monoclinic hafnium oxide [P21/c, no. 14], W atom occupying a Hf lattice site, charge -2, spin 1, about C1 symmetry, nucleus: Hf with 7 O at 2.04 to 2.32 Å, 2.87 Å from the atom with the most spin by DD-PBE0 on HSE06 geometries (remark: hardly checked against measurements for such a metal; this charge is never the stable one; the isotropic part lacks core polarization) → isotropic ¹⁷⁷Hf hyperfine coupling a -18.3 MHz, axial ¹⁷⁷Hf hyperfine coupling b (A∥ = a + 2b) -1.08 MHz